r²SCAN+rVV10 predicts that a surface Cu atom (bonded to 9 Cu, and to Zn of the adsorbate; level with the adsorbate-free surface's top heavy atom; one of 3 alike) beside reacted ZnCl2 (split into ClZn (on Cu) and Cl (on Cu)) on clean Cu(111) (surface coverage 1.14 nm⁻²) (remark: other products may be lower) has a shortest bond length Cu-Cu of 2.48 Å, a longest bond length Cu-Cu of 2.54 Å and a bond length Cu-Zn (to the adsorbate) of 2.44 Å.